Calculated properties

ZnS (R3m) by DFT-r2SCAN → formation energy -0.98 eV per atom; vs measured: ZnS (phase not stated): formation enthalpy = -205.6 kJ/mol (298 K)
FeHfCl6 (P-31c) by HSE06+D3 → formation energy -1.83 eV per atom
GeO₅SnSr (C2/c, #15) by r2SCANh → formation energy -2.30 eV per atom
As₂BeGe (I-42d, #122) by r2SCAN+rVV10 → formation energy -0.24 eV per atom
Sc3Pt2 (P4/mbm) by r2SCAN+rVV10 → formation energy -1.08 eV per atom
Mn₃Ni₂O₈ (C2/m, #12) by DFT-HSE06 → formation energy -1.61 eV per atom
Ba₂In₂Sb₃ (C2/m, #12) by DFT-r2SCAN → formation energy -0.81 eV per atom
Mg₂NPb (P-3m1, #164) by DFT-r2SCAN → formation energy -0.43 eV per atom
InRb (R-3m, #166) by r2SCAN+rVV10 → formation energy -0.16 eV per atom
AlTc₂ (I4/mmm, #139) by DFT-PBEsol → formation energy -0.40 eV per atom
AlSe₃Si (P-31m, #162) by DFT-r2SCAN → formation energy -0.72 eV per atom
CeHf₃O₈ (P1, #1) by DFT-r2SCAN → formation energy -3.72 eV per atom
BiTiNbO6 (Pna21) by DFT-HSE06 → formation energy -2.48 eV per atom
Fe₃SiU₂ (P6₃/mmc, #194) by DFT-r2SCAN → formation energy -0.22 eV per atom
Cu7Ag (Fm-3m) by DFT-r2SCAN → formation energy 0.07 eV per atom
ordered In₀.₂Al₀.₈Sb (Imm2, #44) by r2SCAN+rVV10 → formation energy -0.23 eV per atom